Computed values

At the r²SCAN level, β-Ga2O3 (C2/m) with La on 8.33% of the Ga sites (3.2×10²¹ cm⁻³) (periodic array of neutral dopants, site beside 6 O, at the undoped r2SCAN lattice, site symmetry m) (remark: not checked against measurements) shows a mean La nearest-neighbour bond length of 2.335 angstrom, a shortest La nearest-neighbor distance of 2.234 angstrom, a largest distance from La to a nearest neighbor of 2.428 angstrom, a La displacement from the substitutional site of 0.41 angstrom and an avg. NN bond length of the replaced host atom (undoped) of 1.998 angstrom. At the ωB97M-V//PBE0-D3(BJ) level, the gas-phase reaction N2H4 → NH2NH + H (remark: not checked against measurements) shows a ΔH_r(T = 298 K) of 339.6 kJ mol⁻¹. At the PBEsol level, interstitial vanadium diffusion in alpha-quartz silica in P3221 (path: the lowest for long-range travel along one line, charge +2) (remark: not checked against measurements) shows a migration barrier of 0.36 eV and a migration volume (positive if pressure raises the barrier) of 2.4 Å3. At the r2SCAN+rVV10 level, a free-standing ZrO2 slab (parent phase: polar orthorhombic Pca21, orientation: (010), cation layers: 12) (polar axis c, bare) (remark: not checked against measurements) shows an interlayer spacing between cation layers 1 and 2 (numbered from the surface, averaged over both faces) of 2.277 angstrom, an interlayer spacing between cation layers 2 and 3 (numbered from the surface, averaged over both faces) of 2.711 angstrom, an interlayer spacing between cation layers 3 and 4 (numbered from the surface, averaged over both faces) of 2.350 angstrom, an interlayer spacing between cation layers 4 and 5 (numbered from the surface, averaged over both faces) of 2.706 angstrom, an interlayer spacing between cation layers 5 and 6 (numbered from the surface, averaged over both faces) of 2.359 angstrom and an interlayer spacing between cation layers 6 and 7 (numbered from the surface, averaged over both faces) of 2.705 angstrom. According to ωB97X-D3(BJ), the saddle point of the gas-phase HfI4 + HOSiH2OSiH2OH → Hf(OSiH2OSiH2OH)I3 + HI reaction (singlet path, step 2 of 2; path: proton relay through the neighboring OH; second reactant: a molecular model of a pair of neighbouring silanols; surface modeled: silica) has a Hf-I internuclear distance for the bond broken in going from reactants to products of 3.00 angstrom, a bond order (Mayer) of the Hf–I bond broken on going from reactants to products of 0.49, a H-O distance (shorter bond that the reaction breaks) of 1.37 Å, a H-O Mayer bond order (shorter bond that the reaction breaks) of 0.26, a H-O distance (longer bond that the reaction breaks) of 3.88 Å and a H-O Mayer bond order (longer bond that the reaction breaks) of 0.00. According to r²SCAN, a freestanding (110) thin film (t = 4.05 nm) of nickel monoaluminide in Pm-3m (20 atomic layers) (remark: this method missed its lab check on elements' work functions) has a work function of 4.85 eV. According to PBEsol ΔSCF on HSE06 geometries, a Si atom (bonded to 1 H at 1.47 Å and 3 N at 1.69 to 1.79 Å; 1.7 Å from the defect's centre; 3.6 Å into the amorphous Si3N4 from the interface) at an N dangling bond (backed by three Si) (charge -1; 5.1 Å into the amorphous Si3N4 from the interface) in a stack of Si(111)–Si3N4 interface (remark: atoms' shifts narrowly missed their lab check; one small model of the interface; the frozen core made Si's shifts 12% too large in test molecules; includes this model's interface dipole) has a Si 2p BE shift (zero at the mean line inside defect-free Si) of 1.26 eV, a silicon 2p chemical shift excluding final-state screening, referred to the average photoemission line inside the Si without the defect of -0.09 eV and a final-state relaxation part of the Si 2p chemical shift vs. the average line inside defect-free silicon of 1.35 eV. According to HSE06-D3(BJ)//r2SCAN+rVV10, the reaction Si-H* + MoO2Br2 → Si-(MoO2Br2·H)* on Si(100)-(2×1) with two H per dimer, one on each dimer atom (1.18 nm² cell) (remark: r2SCAN+rVV10 missed its lab check on barriers) has an activation barrier relative to the adsorbed state of 0.84 eV and a transition-state energy relative to the separated reactants of 0.12 eV. At the RPBE on r2SCAN+rVV10 geometries level, (001)-oriented polar orthorhombic Hf0.5Zr0.5O2 (space group Pca2_1) between short-circuited (110)-oriented molybdenum electrodes (8 cation planes thick, ordered alloy, bcc Mo strained to fit the film, abrupt single-domain model, polarization counted from cubic fluorite, with W in place of all the outermost cations and 1 O added for each outermost cation at its top interface, at the bottom electrode) (remark: the same calculation in r2SCAN+rVV10 missed its lab check; includes any change in the interface's bonding) shows an electron barrier with polarization pointing away from the electrode minus that with it pointing toward the electrode of 0.18 eV. At the r2SCAN-D4//ωB97X-D3(BJ) level, the gas-phase dissociative ionization e⁻ + SiH3(OPh) → SiH3 + OPh⁺ + 2 e⁻ (remark: not checked against measurements) shows an E_th (thermochemical, 0 K) of 12.39 eV. At the PBE0-D3(BJ)//ωB97X-D3(BJ) level, gaseous IrMe2⁻ (singlet, anion of: dimethyliridium) (remark: a ground state's spin is unsure) shows an electronic energy of the triplet state with respect to the singlet state of 0.32 eV. At the scalar-relativistic ωB97M-V level, an isolated neutral Rb–Ta atom pair (lowest electronic state found, classical scattering by the repulsive part of the potential, by centre-of-mass energy) (remark: not checked against measurements) shows an elastic momentum-transfer cross section Q_m at 100 eV of 5.15 Å², an elastic momentum-transfer cross section Q_m at 300 eV of 3.25 Å², an elastic momentum-transfer cross section Q_m at 1000 eV of 1.81 Å² and an elastic momentum-transfer cross section Q_m at 3000 eV of 1.00 Å².